Calculated properties

r2SCAN+SOC run on monoclinic Sc4PAsBi2 (space group P2/m), neutral Bi_{As}, 32-atom cell finished: electronic density of states near the Fermi level (within about 0.4 eV) = 0.289 states/eV per atom
DFT (r2SCAN) run on tetragonal ZnCdMg2O4 (space group I-42m), Ag_{Cd}, 1 in 8 finished: a = 4.699 Å, lattice parameter c = 9.271 Å, mean dopant–neighbour distance over the 4 closest atoms = 2.229 Å, volumetric strain based on volume per atom = -0.049 %
PET-MAD-S 1.6 (machine-learned potential) run on Nb2PtGa3 (space group P63/mmc) finished: ΔHf = -0.56 eV/atom
DFT (r2SCAN) run on rhombohedral Bi2ScNaO6 (space group R3) finished: calculated maximum gap around the Fermi energy = 2.168 eV, calculated energy gap between occupied and unoccupied states = 1.122 eV
hybrid DFT (HSE06) run on BAl3N2As2 (space group Cm) finished: calculated band-gap energy = 0.53 eV
r2SCAN+D3(BJ) run on triclinic In2Sb2Se3Te3 (space group P1) (remark: doubtful: it includes the strain energy of another functional's geometry) finished: ΔHf = -0.34 eV/atom
DFT (r2SCAN) run on SnAuAs, film, in (11-20) orientation,, about 8 Å thick (on the ordered crystal's own axes), with Li for the outermost Au finished: work function = 3.68 eV
DFT (r2SCAN) run on Heusler NbNi2Ga (space group Fm-3m) finished: mean atomic volume = 13.0 Å³ per atom
DFT (r2SCAN) run on CaIrGa6 (space group P4/mmm) finished: ΔHf = -0.45 eV/atom
DFT (r2SCAN) run on NaLiSiH6 (space group P312), neutral Li-on-Si antisite, 72-atom cell (remark: doubtful: the result may have an error that comes from the set-up or the analysis) finished: mean outward relaxation of the nearest neighbours around the defect = -0.259 Å
DFT (r2SCAN) run on Hf4MoGe3 (space group I4/mcm), (100) surface, 10.4 Å film finished: calculated band-gap energy = 0.00 eV
hybrid DFT (HSE06) run on Rh3GeBi2 (space group Cmc21), (010) surface, 10.1 Å film finished: calculated band-gap energy = 0.00 eV
DFT (PBEsol) run on (11-20) rhombohedral SnGeSeTe surface (space group R3m), 8.4 Å film finished: VBM depth below vacuum = 4.66 eV
MACE-MPA-0 (machine-learned potential) run on β-molybdenum diboride (space group R-3m), Ru_{Mo}, 1 in 8 finished: substitution energy = 0.89 eV
DFT (r2SCAN) run on cubic rhenium(VI) oxide, P_{O}, 1 in 24 finished: electronic density of states near the Fermi level (within about 0.4 eV) = 0.271 states/eV per atom
r2SCAN+rVV10 run on monoclinic Al2GaP2As (space group Cm), neutral V_{P} (next to 2 Al and 2 Ga), 36-atom cell (remark: doubtful) finished: total spin moment ms of the cell = 0.333 μB, largest atomic spin magnetic moment = 0.045 μB
DFT (r2SCAN) run on tetragonal Hg3SnSe4 (space group I-42m), Li_{Hg} (site 2 of 2), 1 in 12 finished: a = 6.282 Å, lattice parameter c = 12.51 Å, mean dopant–neighbour distance over the 4 closest atoms = 2.597 Å, volumetric strain based on volume per atom = -2.196 %
BEEF-vdW run on KTlTe2 (space group I4/mcm), Pb substituting for Tl, 1 in 8 (remark: doubtful) finished: substitution energy = -0.20 eV
DFT (LDA) run on monoclinic In6TeS3Se2 (space group Cm), ultrathin sheet, 1 layer (remark: doubtful) finished: EA = 4.67 eV
DFT (PBEsol) run on hexagonal InNiLa3S7 (space group P6_3) (remark: not the ground state) finished: largest atomic spin magnetic moment = 1.195 μB
DFT (PBEsol) run on trigonal ZnIrY (space group P31m), Cu_{Zn}, 1 in 9 finished: substitution energy = 0.61 eV
optB88-vdW run on (110) monoclinic TiHfGe4 surface (space group C2/m), 5.9 Å film finished: electronic density of states near the Fermi level (within about 0.2 eV) = 0.471 states/eV per atom
DFT (r2SCAN) run on Ti6Ga2C (space group Fm-3m) (remark: doubtful) finished: mean atomic volume = 15.2 Å³ per atom
rev-vdW-DF2 run on trigonal Al5In3N6P2 (space group P3m1), Ge_{Al} (site 2 of 5), 1 in 15 finished: electronic density of states near the Fermi level (within about 0.4 eV) = 0.088 states/eV per atom
PET-MAD-S 1.6 (machine-learned potential) run on tetragonal PtIr2 (space group I4/mmm) finished: mean atomic volume = 14.6 Å³ per atom
OFR2 run on orthorhombic Ca2BN2F (space group Pnma) (remark: doubtful: it includes the strain energy of another functional's geometry) finished: ΔHf = -1.97 eV/atom
DFT (r2SCAN) run on (001) monoclinic Ga2CdGeO6 surface (space group C2/c), 10.5 Å film finished: specific surface energy = 1.08 J/m2
DFT (r2SCAN) run on monoclinic ZnAg8Au2 (space group C2/m) finished: closest atom–atom distance = 2.838 Å
DFT (PBEsol) run on hexagonal InPdPtY (space group P6_3mc), Ti_{Y}, 1 in 8 finished: electronic density of states near the Fermi level (within about 0.4 eV) = 0.563 states/eV per atom
hybrid DFT (HSE06) run on (110) tetragonal Al4Ga4Mg5 surface (space group I4/m), 7.7 Å film finished: calculated band-gap energy = 0.00 eV
MACE-MPA-0 (machine-learned potential) run on Mg3Y3RhCuZn (space group P3), La substituting for Y, 1 in 9 finished: substitution energy = 0.15 eV
DFT (r2SCAN) run on La6In2NF (space group Fm-3m), Pb substituting for In, 1 in 8 finished: electronic density of states near the Fermi level (within about 0.4 eV) = 0.729 states/eV per atom